| Formula | Space group | Case | Method | Remark | Result |
|---|---|---|---|---|---|
| S1 Se2 | P1 | -2.4% biaxial strain in the (001) plane | r2SCAN+rVV10 | doubtful | hole eff. mass (directional harmonic avg.) 0.767 m_0 |
| Hf2S3Se | Cm | - | vdW-DF-C09 | doubtful: it relaxed to a cell whose proportions differ from the given one's by over 8% | hole eff. mass (directional harmonic avg.) 0.389 m_0 |
| Gd1 K1 S1 Se1 | R3m | - | PBEsol+U+SOC | - | hole eff. mass (directional harmonic avg.) 0.432 m_0; largest local spin magnetic moment μ_spin 6.832 μB; largest magnitude of the atomic orbital moment μ_L 0.007 μB |
| dolomite-type MgCdC2O6 | R-3 | -3% uniaxial strain along [11-20] | DFT-r2SCAN | doubtful | hole eff. mass (directional harmonic avg.) 2.547 m_0 |
| CHN5O3 | Cc | -2.4% uniaxial strain along [001], other dimensions held | DFT (LDA) | - | hole eff. mass (directional harmonic avg.) 4.019 m_0 |
| rhombohedral KNbO3 | R3m | -4.5% biaxial strain in the (11-20) plane | WC | doubtful | hole eff. mass (directional harmonic avg.) 1.371 m_0 |
| C5 Fe1 O5 | C2/c | at 3 GPa | r2SCAN+rVV10 | doubtful | hole eff. mass (directional harmonic avg.) 5.212 m_0 |
| Au1 In1 S2 | P4_2/m | +0.5% biaxial strain in the (001) plane | MGGAC | doubtful | hole eff. mass (directional harmonic avg.) 1.579 m_0 |
| Ag3 C6 K1 N6 Zn1 | P312 | on the lattice of KAg3CdC6N6 | HLE16 | - | hole eff. mass (directional harmonic avg.) 1.953 m_0 |
| Ag2CdSiS2Se2 | C2 | -1.6% biaxial strain in the (001) plane | DFT-r2SCAN | - | hole eff. mass (directional harmonic avg.) 0.995 m_0; median energy of optical transitions 5.490 eV; E(ε) − E(0) 2.383 meV atom⁻¹; average in-plane stress (σ_xx + σ_yy)/2 (tensile > 0) -0.950 GPa |
| Hg1 O4 W1 | I4_1/a | - | DFT-r2SCAN | - | hole eff. mass (directional harmonic avg.) 2.214 m_0 |
| ordered Al2Sn0.5Ge0.5Te | I-4 | -1.2% uniaxial strain along [110] | DFT-r2SCAN | - | hole eff. mass (directional harmonic avg.) 0.224 m_0; E(ε) − E(0) 1.065 meV atom⁻¹; applied uniaxial stress (σ > 0 for tension) -0.980 GPa |
| C38H52N2O2 | P-1 | - | r2SCAN+D4 | - | hole eff. mass (directional harmonic avg.) 2.872 m_0 |
| Ca5S4Se | C2/m | +0.75% shear strain between [001] and [010] | DFT-r2SCAN | - | hole eff. mass (directional harmonic avg.) 0.561 m_0; E(ε) − E(0) 0.198 meV atom⁻¹; stress in shear 0.360 GPa |
| B2 Ga1 Lu1 O6 | R-3 | +3% biaxial strain in the (0001) plane, other dimensions held | DFT-r2SCAN | - | hole eff. mass (directional harmonic avg.) 2.081 m_0; E(ε) − E(0) 25.26 meV atom⁻¹; average in-plane stress (σ_xx + σ_yy)/2 (tensile > 0) 13.49 GPa |
| Cu2HfSSe2 | C2/m | - | DFT-PBEsol | - | hole eff. mass (directional harmonic avg.) 0.413 m_0 |
| Ag1 Cu1 F2 S2 Sr2 | P-4m2 | - | DFT-PBEsol | doubtful | hole eff. mass (directional harmonic avg.) 0.832 m_0 |
| Ba1 I6 K2 Sn1 | R3 | at 1 GPa | DFT-PBEsol | doubtful | hole eff. mass (directional harmonic avg.) 1.978 m_0 |
| C5H4N2O3Te2 | P-1 | - | r2SCAN+D3(BJ) | - | hole eff. mass (directional harmonic avg.) 2.277 m_0 |
| PN2Cl5 | P1 | - | PBEsol+D3 | doubtful | hole eff. mass (directional harmonic avg.) 5.114 m_0 |
| Cs1 La1 Se1 Te1 | R3m | - | AM05 | - | hole eff. mass (directional harmonic avg.) 0.550 m_0; isotropic shear modulus μ (Hill approximation) 16.97 GPa; Young's modulus E in the Hill approximation 42.75 GPa; elastic constant C11 53.26 GPa; elastic constant C12 16.03 GPa |
| Br1 Cl1 Ge1 | C2/m | at 4 GPa | r2SCAN+rVV10 | - | hole eff. mass (directional harmonic avg.) 0.938 m_0 |
| Cs2HgSe2 | C2/m | +2.4% biaxial strain in the (001) plane | DFT-PBEsol | doubtful | hole eff. mass (directional harmonic avg.) 1.010 m_0 |
| ordered Ca2NBr0.5I0.5 | R-3m | - | DFT-PBEsol | - | hole eff. mass (directional harmonic avg.) 0.593 m_0; isotropic shear modulus μ (Hill approximation) 37.67 GPa; Young's modulus E in the Hill approximation 92.97 GPa; elastic constant C11 123.3 GPa; elastic constant C12 36.62 GPa |